Calculated properties

HSEsol run on CdIn4Sb4S [R3m], (11-20) surface, 6.8 Å film finished: electron affinity = 4.22 eV
DFT (LDA) run on tetragonal TlAlPo2 [I4/mcm], (100)-oriented surface, slab thickness = 8.6 Å finished: electron affinity = 4.68 eV
DFT-PBEsol run on CdSnSb2, (110) film, about 14 Å thick finished: electron affinity = 4.41 eV
r²SCAN+rVV10 run on BeZn2Te3 [Imm2], (100) surface, 4.2 Å film finished: electron affinity = 2.88 eV
HSE12s run on monoclinic CdSn2I6 [C2/m], sheet, 1L nanosheet finished: electron affinity = 3.59 eV
r²SCAN+D3(BJ)-ATM run on FrOsF6 [R-3], (11-20) surface, 4.0 Å film finished: electron affinity = 4.95 eV
HSE06+D3 run on monoclinic SiTe [C2], sheet, N = 3 layers finished: electron affinity = 3.49 eV
DFT-PBEsol run on monoclinic Ge5Si [P2_1], (001)-oriented surface, d_slab = 11.8 Å, hydrogen termination finished: electron affinity = 3.90 eV
HSEsol run on orthorhombic Ca2MgO3 [Immm], (001)-oriented surface, slab thickness = 19.5 Å finished: electron affinity = 0.92 eV
DFT-PBEsol run on cubic Ba2MgH6 [Fm-3m], (111)-oriented surface, slab thickness = 4.6 Å finished: electron affinity = 0.89 eV
EV93 run on Cd3ZnS3Te [Cm], (010) surface, 10.3 Å film finished: electron affinity = 3.36 eV
DFT (r2SCAN) run on KBiS2 [P-3m1], (10-10) surface, 10.5 Å film finished: electron affinity = 3.28 eV
DFT (r2SCAN) run on rhombohedral ZnInAsSe [R3m], (11-20)-oriented surface, slab thickness = 4.2 Å finished: electron affinity = 3.39 eV
HISS+SOC run on SnGeBi2Se5 [Cm], (010) surface, 8.7 Å film finished: electron affinity = 4.54 eV
DFT (LDA) run on orthorhombic In2S3 [Pbam], sheet, N = 2 layers finished: electron affinity = 4.93 eV
r²SCAN+rVV10 run on orthorhombic MgCdS2 [Pmc2_1], (110)-oriented surface, slab thickness = 14.1 Å finished: electron affinity = 3.78 eV